First-principles data

Formula, Space group, System, Functional, Result
zircon LuVO4, -, (100) face, the study of adsorption in HSE06+D4 (starting from r2SCAN's structures), H2O adsorption energy (HSE06+D4) -0.91 eV; NH3 adsorption energy (HSE06+D4) -1.10 eV; HSE06-D4 relative adsorption energy ΔΔE_ads(H2O − NH3) 0.19 eV
MnTi4O10, I41/a, (211) face, the study of adsorption in HSE06+D4 (starting from r2SCAN's structures), H2O adsorption energy (HSE06+D4) -0.94 eV; NH3 adsorption energy (HSE06+D4) -1.50 eV; HSE06-D4 relative adsorption energy ΔΔE_ads(H2O − NH3) 0.57 eV
SmTiO2N, Pmc21, (010) face, the study of adsorption in HSE06+D4 (starting from r2SCAN's structures), H2O adsorption energy (HSE06+D4) -0.90 eV
BaCu2VO5, P212121, (001) surface, the study of adsorption in HSE06+D4 (starting from r2SCAN's structures), H2O adsorption energy (HSE06+D4) -0.94 eV
Ba4IrO7, P-1, (001) face, the study of adsorption in HSE06+D4 (starting from r2SCAN's structures), H2O adsorption energy (HSE06+D4) -0.80 eV